First-principles data

formula, symmetry, case, measured, theory, remark, result
orthorhombic Ba7 O2 Y3, Cmmm, -, -, hybrid DFT (HSE06), doubtful: it includes the strain energy of another functional's geometry, formation energy -0.53 eV per atom
tetragonal Al5 Sr2 Zn3, P-4m2, -3% biaxial strain in the (110) plane, -, PET-OMAD-S (machine-learned potential), -, "energy relative to the unstrained cell 12.92 meV/atom; mean in-plane stress, positive in tension -3.383 GPa"
rhombohedral La5 Sb8 Y3, R-3m, -, -, PET-OMAD-S (machine-learned potential), without LO-TO splitting, highest zone-center phonon 143 cm⁻¹
orthorhombic Al8 Cu3 Ru1, C222, "+3.6% biaxial strain in the (010) plane, other dimensions held", -, DFT-PBEsol, -, "density of states within about 0.4 eV of the Fermi level 0.431 states/eV per atom; mean in-plane stress, positive in tension 7.253 GPa"
orthorhombic Al3 Fe5, Cmmm, +0.75% uniaxial strain along [001], -, DFT-PBEsol, -, "density of states within about 0.2 eV of the Fermi level 0.975 states/eV per atom; spin polarisation near the Fermi level -31.74 %; largest spin moment on one atom 2.015 μB; energy relative to the unstrained cell 0.616 meV/atom; uniaxial stress, positive in tension 2.351 GPa"
orthorhombic Ag2 Ba1, Cmmm, -, -, DFT-PBEsol, -, transverse speed of sound in a polycrystal 1.568 km/s; elastic Debye temperature 171.5 K
wurtzite-stannite Cu2ZnGeSe4, -, on the lattice of Cu2ZnSiSe4, -, SOGGA11-X, -, onset of strong absorption (10 per μm) 3.523 eV; reflectance at 589 nm 20.10 %; refractive index at 589 nm 2.625; extinction coefficient at 589 nm 0.000; refractive index at 193 nm 3.044; extinction coefficient at 193 nm 1.242
tetragonal Nb2 Ru3 Ti2 W1, P4/mmm, -, -, DFT (LDA), doubtful: it includes the strain energy of another functional's geometry, energy relative to the P4mm order with 17% unlike pairs 69.46 meV/atom
tetragonal Al3 In1 Rh4, P4/mmm, -2% biaxial strain in the (001) plane, -, DFT (r2SCAN), -, "density of states within about 0.2 eV of the Fermi level 0.278 states/eV per atom; energy relative to the unstrained cell 4.375 meV/atom; mean in-plane stress, positive in tension -3.312 GPa"
monoclinic Al4 As3 Cd1 Sb1 Se1, Pm, +1.5% biaxial strain in the (100) plane, -, PBE0-1/3, -, calculated band gap 2.72 eV
orthorhombic Ir5 Pt1, Cmmm, -, -, AM05, -, density of states within about 0.2 eV of the Fermi level 1.044 states/eV per atom
hexagonal Ni5 Si1, P-62m, -, -, DFT-PBEsol, -, calculated band gap 0.00 eV
tetragonal Ag1 Bi1 Te2, I-42d, -, -, DFT-PBEsol, doubtful, mean electronic relative permittivity 14.60; long-wavelength refractive index (mean over directions) 3.821
rhombohedral Fe1 O3 Ti1, R-3c, -, "Fe1 O3 Ti1 (ilmenite, R-3): ordered moment = 4 μB (for Fe)", hybrid DFT (HSE06), not the ground state, largest spin moment on one atom 3.711 μB
tetragonal Mn1 Mo1 Nb2 Ta8, I4/mmm, -, -, rVV10, -, density of states within about 0.4 eV of the Fermi level 1.056 states/eV per atom
MgHg6Se5Te2, R3m, -, -, DFT-PBEsol, -, formation energy -0.28 eV per atom
orthorhombic As2 Fe1 Rh1 Sr1, F222, F222 order, -, hybrid DFT (HSE06), doubtful: it includes the strain energy of another functional's geometry, energy relative to the I-4m2 order -27.96 meV/atom
cubic Bi1 O6 Ra1 Sb1 Sr1, F-43m, -, -, DFT-PBEsol, -, hole mass (harmonic mean over directions) 0.648 m_e
rhombohedral Cd3 Pb1 Se5 Sn1, R3m, -, -, DFT (r2SCAN), -, calculated band gap 0.17 eV
Cu2ZnGeS4, Ama2, -1.5% biaxial strain in the (100) plane, -, PET-OMat-S (machine-learned potential), -, volume 19.2 Å³ per atom
triclinic C4H12P10S8, P-1, at 1 GPa, -, HSE06+D3(BJ), -, calculated smallest direct gap 1.027 eV
monoclinic Pd1 Pt1 Si2, P2_1/m, -3% biaxial strain in the (100) plane, -, MACE-MPA-0 (machine-learned potential), -, "energy relative to the unstrained cell 24.71 meV/atom; mean in-plane stress, positive in tension -9.059 GPa"
tetragonal Al5 Co4 Mo1, P4/mmm, -, -, DFT (r2SCAN), -, volume 12.0 Å³ per atom
Sc3Ni2Cd, P4/mmm, -, -, DFT (r2SCAN), -, Poisson's ratio (Hill average) 0.330; longitudinal speed of sound in a polycrystal 4.983 km/s; transverse speed of sound in a polycrystal 2.511 km/s; elastic Debye temperature 322.0 K
trigonal Cd3 Mg3 S4 Se2, P3m1, -, -, DFT-PBEsol, -, hole mass (harmonic mean over directions) 0.454 m_e
Hf5TaGeC3, P3m1, -, -, MACE-MPA-0 (machine-learned potential), without LO-TO splitting, highest zone-center phonon 557 cm⁻¹
hexagonal Al1 C2 Nb2 Ti1, P6_3/mmc, -, -, SOGGA, -, density of states within about 0.4 eV of the Fermi level 0.297 states/eV per atom
Ba2AlGeP, P21/m, -, -, PET-OMat-S (machine-learned potential), -, volume 33.4 Å³ per atom
cubic CsPbF3, -, -, -, HSE06@PBE, -, calculated smallest direct gap 3.748 eV
orthorhombic Al2 As3 In2 P1, Cmm2, +3% biaxial strain in the (001) plane, -, hybrid DFT (HSE06), -, lattice constant a 8.472 Å; lattice constant b 8.498 Å; lattice constant c 5.655 Å; density 4.399 g/cm³; mean distance to the nearest neighbour 2.496 Å; shortest distance from In to its first shell of neighbours 2.584 Å
tetragonal Al3 Cu1 Ru2, P4/mmm, -, -, DFT-PBEsol, without LO-TO splitting, highest zone-center phonon 377 cm⁻¹
CoPtNi, P3m1, +3% biaxial strain in the (11-20) plane, -, DFT-PBEsol, -, lattice constant a 2.670 Å; lattice constant c 6.379 Å; density 13.51 g/cm³; mean distance to the nearest neighbour 2.499 Å; shortest distance from Ni to its first shell of neighbours 2.460 Å; longest distance from Ni to its first shell of neighbours 2.743 Å